Q: What does mBEEF give for trigonal In5SbTe9 (space group P31m) (remark: doubtful: it includes the strain energy of another functional's geometry)?
A: The energy relative to the composition-weighted average of Sb2Te3 and In2Te3 in their P-3m1 forms is -22.73 meV per atom.